Compound & System & Method & Remark & Result \\
\hline
the aqueous cleavage of the Sc-O bond of ScCl2(H2O)-OSc(OH)2(H2O) (a cluster model of Sc2O3) by HF with H3O⁺ & 3 further explicit waters, etchant at 1 mol/L, its parts already together, an alternative to the lowest path found, a path on which the metal first binds the new group & r²SCAN-D4/SMD//B3LYP-D4 & this method missed its lab check; the metal has fewer neighbors than in many solids, so may react far more easily than its film; the metal may hold too few waters; ωB97M-V's barriers on metals are below measured ones; forms with a further bridge, which can be much lower, were left out & effective activation Gibbs energy at 25 °C (maximum rise above the lowest preceding minimum, reactants included) 50.7 kJ mol⁻¹ \\
Ti–O scission reaction between H$_{3}$PO$_{4}$ and a water-solvated titanium silicate cluster (TiF$_{3}$-OSi(OH)$_{3}$) & plus 3 explicit H2O, etchant conc. 1 M, route beginning with attachment of the incoming group to the metal & PBE0-D3(BJ)/SMD//B3LYP-D4 & this method missed its lab check; the metal has fewer neighbors than in many solids, so may react far more easily than its film; the metal may hold too few waters; ωB97M-V's barriers on metals are below measured ones; forms with a further bridge, which can be much lower, were left out & effective activation Gibbs energy at 25 °C (maximum rise above the lowest preceding minimum, reactants included) 46.6 kJ mol⁻¹; lg(k/s⁻¹) per bond from Eyring theory at 25 °C and c(etchant) = 1 mol/L 4.6 \\
Si-Si bond oxidation of SiH(OSiH$_{3}$)$_{2}$-SiH$_{3}$ (cluster model of silicon's native oxide) by H$_{2}$O$_{2}$ with NH$_{3}$ in aqueous solution & multi-step oxidation pathway, 3 extra explicit waters, 1 mol L⁻¹ pre-associated etchant & PBE0-D3(BJ)/SMD//B3LYP-D4 & this method missed its lab check; rough, as its top isn't a saddle & effective activation Gibbs energy at 25 °C (maximum rise above the lowest preceding minimum, reactants included) 56.7 kJ mol⁻¹; log10 k (Eyring, per bond, k in s⁻¹, 25 °C, 1 M preassociated etchant) 2.9 \\
cleavage of the Mo–O bond by H$_{3}$PO$_{4}$ in water for the MoO$_{2}$(OH)-OMoO$_{2}$OH cluster model of MoO$_{3}$ & plus 4 explicit H2O, etchant conc. 1 M, route beginning with attachment of the incoming group to the metal & LC-ωPBE-D3(BJ)/SMD//B3LYP-D4 & this method missed its lab check; the metal has fewer neighbors than in many solids, so may react far more easily than its film; the metal may hold too few waters; ωB97M-V's barriers on metals are below measured ones; forms with a further bridge, which can be much lower, were left out & effective activation Gibbs energy at 25 °C (maximum rise above the lowest preceding minimum, reactants included) 43.2 kJ mol⁻¹; lg(k/s⁻¹) per bond from Eyring theory at 25 °C and c(etchant) = 1 mol/L 5.2 \\
aqueous-phase reaction of F⁻ with SiH$_{2}$(SiH$_{3}$)-SiH$_{3}$ (Si cluster model) that breaks the Si-Si bond & 2 additional explicit water molecules, 1 M etchant, associative mechanism & ωB97M-V/C-PCM//B3LYP-D4 & this method missed its lab check; rough, as its top isn't a saddle & effective activation Gibbs energy at 25 °C (maximum rise above the lowest preceding minimum, reactants included) 77.7 kJ mol⁻¹; lg(k/s⁻¹) per bond from Eyring theory at 25 °C and c(etchant) = 1 mol/L -0.8 \\
the aqueous cleavage of the Ti-O bond of Ti(OH)F2-OTi(OH)3 (a cluster model of TiO2) by HF with H3O⁺ & 3 further explicit waters, etchant at 1 mol/L, its parts already together, an alternative to the lowest path found, a path on which the metal first binds the new group & ωB97M-V/SMD//B3LYP-D4 & this method missed its lab check; the metal has fewer neighbors than in many solids, so may react far more easily than its film; the metal may hold too few waters; ωB97M-V's barriers on metals are below measured ones; forms with a further bridge, which can be much lower, were left out & effective activation Gibbs energy at 25 °C (maximum rise above the lowest preceding minimum, reactants included) 65.8 kJ mol⁻¹ \\
OH⁻ attack on a SiF$_{3}$-OSi(OH)$_{3}$ cluster representing SiO$_{2}$ with Si–O bond rupture in aqueous medium & microsolvated by 4 extra waters, 1 mol/L etchant, associative route, not the most favorable path found & ωB97M-V/C-PCM//B3LYP-D4 & this method missed its lab check; the vibrations don't confirm a saddle & effective activation Gibbs energy at 25 °C (maximum rise above the lowest preceding minimum, reactants included) 67.6 kJ mol⁻¹ \\
Si-H oxidation of SiF$_{3}$-H by H$_{2}$SO$_{5}$(aq) & multi-step oxidation pathway, 3 extra explicit waters, 1 mol L⁻¹ pre-associated etchant & ωB97M-V/SMD//B3LYP-D4 & this method missed its lab check & effective activation Gibbs energy at 25 °C (maximum rise above the lowest preceding minimum, reactants included) 103.5 kJ mol⁻¹; log10 k (Eyring, per bond, k in s⁻¹, 25 °C, 1 M preassociated etchant) -5.3 \\
OH⁻ attack on a Si(OH)$_{2}$F-OSiH$_{3}$ cluster representing SiO$_{2}$ with Si–O bond rupture in aqueous medium & microsolvated by 6 extra waters, 1 mol/L etchant, associative route, not the most favorable path found & ωB97M-V/SMD//B3LYP-D4 & this method missed its lab check & effective activation Gibbs energy at 25 °C (maximum rise above the lowest preceding minimum, reactants included) 58.7 kJ mol⁻¹ \\
H$_{3}$PO$_{4}$-promoted Si–O bond cleavage by water in the zirconium silicate cluster SiF$_{3}$-OZr(OH)$_{3}$ in aqueous solution & 3 additional explicit water molecules, 1 M etchant, associative mechanism & PBE0-D3(BJ)/SMD//B3LYP-D4 & this method missed its lab check; the metal has fewer neighbors than in many solids, so may react far more easily than its film; the metal may hold too few waters; forms with a further bridge, which can be much lower, were left out & ΔG‡(25 °C, largest rise from reactants or any earlier minimum, incl. off-path) 41.9 kJ mol⁻¹; lg(k/s⁻¹) per bond from Eyring theory at 25 °C and c(etchant) = 1 mol/L 5.5 \\
aqueous cleavage of the Si-O bond of Si(OSiH3)2(O⁻)-OSiH3 (a cluster model of SiO2 in an alkali) by OH⁻ & 3 additional explicit water molecules, 1 M etchant, associative mechanism & PBE0-D3(BJ)/SMD//B3LYP-D4 & this method missed its lab check; continuum solvation is poor at so high a charge & effective activation Gibbs energy at 25 °C (maximum rise above the lowest preceding minimum, reactants included) 81.1 kJ mol⁻¹; lg(k/s⁻¹) per bond from Eyring theory at 25 °C and c(etchant) = 1 mol/L -1.4 \\
Si–F bond-breaking reaction of Si(OH)$_{3}$-F with water in the aqueous phase & 1 additional explicit water molecule(s), neat water, associative pathway & LC-ωPBE-D3(BJ)/SMD//B3LYP-D4 & this method missed its lab check & effective activation Gibbs energy at 25 °C (maximum rise above the lowest preceding minimum, reactants included) 96.7 kJ mol⁻¹; log₁₀(k$_{TST}$/s⁻¹) per bond (pure H₂O, 25 °C) -4.1 \\
reaction in which Br$_{2}$ in water oxidizes the aluminum–phosphorus bond of the AlP model cluster Al(OH)$_{2}$(H$_{2}$O)-PH$_{2}$ & stepwise oxidative pathway, 1 M etchant, 3 added explicit waters & ωB97M-V/SMD//B3LYP-D4 & this method missed its lab check; rough, as its top isn't a saddle; the metal has fewer neighbors than in many solids, so may react far more easily than its film; the metal may hold too few waters; ωB97M-V's barriers on metals are below measured ones & effective activation Gibbs energy at 25 °C (maximum rise above the lowest preceding minimum, reactants included) 4.3 kJ mol⁻¹; lg(k/s⁻¹) per bond from Eyring theory at 25 °C and c(etchant) = 1 mol/L 12.0 \\
the aqueous cleavage of the Si-O bond of Si(CH3)2-O in the ring Si(CH3)2O(SiH2O)3 (a cluster model of a low-k organosilicate) by OH⁻ & 3 further explicit waters, etchant at 1 mol/L, associative path & r²SCAN-D4/SMD//B3LYP-D4 & this method missed its lab check & effective activation Gibbs energy at 25 °C (maximum rise above the lowest preceding minimum, reactants included) 65.5 kJ mol⁻¹; lg(k/s⁻¹) per bond from Eyring theory at 25 °C and c(etchant) = 1 mol/L 1.3 \\
the aqueous cleavage of the In-O bond of In(OH)2(H2O)-OIn(OH)2(H2O) (a cluster model of In2O3) by Cl⁻ & 3 further explicit waters, etchant at 1 mol/L, a path on which the metal first binds the new group & r²SCAN-D4/SMD//B3LYP-D4 & this method missed its lab check; the metal has fewer neighbors than in many solids, so may react far more easily than its film; the metal may hold too few waters; ωB97M-V's barriers on metals are below measured ones; forms with a further bridge, which can be much lower, were left out & effective activation Gibbs energy at 25 °C (maximum rise above the lowest preceding minimum, reactants included) 37.3 kJ mol⁻¹; lg(k/s⁻¹) per bond from Eyring theory at 25 °C and c(etchant) = 1 mol/L 6.3 \\
cleavage of the Si–N bond in the cluster model Si(OSiH$_{3}$)$_{2}$(NH$_{2}$)–NHSiH$_{3}$ of silicon oxynitride by HF$_{2}$⁻ and NH$_{4}$⁺ in water & 3 extra explicit H2O, [preassociated etchant] = 1 M, associative mechanism & PBE0-D3(BJ)/SMD//B3LYP-D4 & this method missed its lab check; probably overstates the barrier, as another protonated group would leave first; ωB97M-V's Si-N barriers are far below those from measured etch rates & effective activation Gibbs energy at 25 °C (maximum rise above the lowest preceding minimum, reactants included) 40.3 kJ mol⁻¹; log10 k (Eyring, per bond, k in s⁻¹, 25 °C, 1 M preassociated etchant) 5.7 \\
cleavage of the Ge–O bond by HF in water for the Ge(OH)$_{3}$-OGe(OH)$_{3}$ cluster model of GeO$_{2}$ & no further explicit waters, etchant at 1 mol/L, associative path & ωB97M-V/SMD//B3LYP-D4 & this method missed its lab check & effective activation Gibbs energy at 25 °C (maximum rise above the lowest preceding minimum, reactants included) 73.8 kJ mol⁻¹; lg(k/s⁻¹) per bond from Eyring theory at 25 °C and c(etchant) = 1 mol/L -0.1; per-bond log_10(k$_{TST}$/L mol⁻¹ s⁻¹) at 25 °C in the dilute limit 1.7 \\
OH⁻-induced splitting of the Hf–O bond in a water-solvated hafnium silicate cluster (Hf(OSiH$_{3}$)$_{2}$(OH)-OSiH$_{3}$) & hydrolytic pathway, 1 M etchant, 3 added explicit waters & r²SCAN-D4/SMD//B3LYP-D4 & this method missed its lab check; the metal has fewer neighbors than in many solids, so may react far more easily than its film; the metal may hold too few waters; ωB97M-V's barriers on metals are below measured ones; forms with a further bridge, which can be much lower, were left out & effective activation Gibbs energy at 25 °C (maximum rise above the lowest preceding minimum, reactants included) 58.8 kJ mol⁻¹; lg(k/s⁻¹) per bond from Eyring theory at 25 °C and c(etchant) = 1 mol/L 2.5 \\
the aqueous cleavage of the Si-C bond of SiF3-C2H5 (a cluster model of a low-k film, as made or after a plasma) by HF & 3 further explicit waters, etchant at 1 mol/L, associative path & r²SCAN-D4/SMD//B3LYP-D4 & this method missed its lab check & effective activation Gibbs energy at 25 °C (maximum rise above the lowest preceding minimum, reactants included) 118.7 kJ mol⁻¹; lg(k/s⁻¹) per bond from Eyring theory at 25 °C and c(etchant) = 1 mol/L -8.0 \\
Si-O bond-breaking step in wet etching of low-k SiCOH (modeled by the Si(CH$_{3}$)(OH)$_{2}$-OSiH$_{3}$ cluster) by aqueous OH⁻ & 6 additional explicit water molecules, 1 M etchant, associative mechanism & ωB97M-V/C-PCM//B3LYP-D4 & this method missed its lab check & effective activation Gibbs energy at 25 °C (maximum rise above the lowest preceding minimum, reactants included) 57.4 kJ mol⁻¹; lg(k/s⁻¹) per bond from Eyring theory at 25 °C and c(etchant) = 1 mol/L 2.7 \\
aqueous reaction of water with the In$_{2}$O$_{3}$ model cluster In(OH)$_{2}$(H$_{2}$O)-OIn(OH)$_{2}$(H$_{2}$O) that breaks the In–O bond & hydrolytic cleavage in neat water with 3 additional explicit waters & ωB97M-V/C-PCM//B3LYP-D4 & this method missed its lab check; the metal has fewer neighbors than in many solids, so may react far more easily than its film; the metal may hold too few waters; ωB97M-V's barriers on metals are below measured ones; forms with a further bridge, which can be much lower, were left out & effective activation Gibbs energy at 25 °C (maximum rise above the lowest preceding minimum, reactants included) 32.8 kJ mol⁻¹; log₁₀(k$_{TST}$/s⁻¹) per bond (pure H₂O, 25 °C) 7.0 \\
the aqueous oxidation of the Cd-Te bond of Cd(OH)(H2O)2-TeH (a cluster model of CdTe) by H2O2 & 3 further explicit waters, etchant at 1 mol/L, a second alternative to the lowest path found, multistep oxidation & LC-ωPBE-D3(BJ)/SMD//B3LYP-D4 & this method missed its lab check; rough, as a constrained structure stands in for a saddle; the metal has fewer neighbors than in many solids, so may react far more easily than its film; the metal may hold too few waters; ωB97M-V's barriers on metals are below measured ones & effective activation Gibbs energy at 25 °C (maximum rise above the lowest preceding minimum, reactants included) 132.5 kJ mol⁻¹ \\
cleavage of the In–N bond by H$_{3}$PO$_{4}$ in water for the In(OH)F(H$_{2}$O)-NHIn(OH)$_{2}$(H$_{2}$O) cluster model of InN & pathway other than the lowest located, new ligand first coordinates at the metal center, 3 additional waters treated explicitly, 1 molar etchant & LC-ωPBE-D3(BJ)/SMD//B3LYP-D4 & this method missed its lab check; the metal has fewer neighbors than in many solids, so may react far more easily than its film; the metal may hold too few waters; ωB97M-V's barriers on metals are below measured ones; forms with a further bridge, which can be much lower, were left out & effective activation Gibbs energy at 25 °C (maximum rise above the lowest preceding minimum, reactants included) 79.8 kJ mol⁻¹ \\
Si–Si bond of the Si cluster SiH$_{2}$F–SiH$_{3}$ oxidized by aqueous H$_{2}$O$_{2}$ in the presence of F⁻ & multi-step oxidation pathway, 3 extra explicit waters, 1 mol L⁻¹ pre-associated etchant & PBE0-D3(BJ)/SMD//B3LYP-D4 & this method missed its lab check & ΔG‡(25 °C, largest rise from reactants or any earlier minimum, incl. off-path) 40.2 kJ mol⁻¹; log10 k (Eyring, per bond, k in s⁻¹, 25 °C, 1 M preassociated etchant) 5.7 \\